DFT results

Compound	Symmetry	Case	Method	on-site force constant along the stiffest axis (all other atoms fixed) [eV/Å²]	Middle eigenvalue of the on-site force-constant matrix with all other atoms held fixed [eV/Å²]	Minimum principal value of the onsite force-constant tensor Φii (all other atoms clamped) [eV/Å²]
rock-salt MgO	-	O-site N complexed with Mg-site Ti, charge 0, C4v symmetry, atom: the defect's N, with 1 Ti and 5 Mg as neighbours	r2SCAN	25.7	15.6	15.6
3C-SiC	F-43m, cubic	Si-site B complexed with Si-site B, 3C polytype, charge 0, Cs symmetry, atom: the defect's B with the longer distance to its nearest C, with 3 C as neighbours	r2SCAN	22.5	22.2	13.9
monoclinic ZrO2	P2_1/c, monoclinic	O-site C complexed with Zr-site Ge, charge +2, at a 3-fold site of O, C1 symmetry, atom: the defect's C, with 2 O and 1 Ge as neighbours	r2SCAN	63.6	56.1	11.9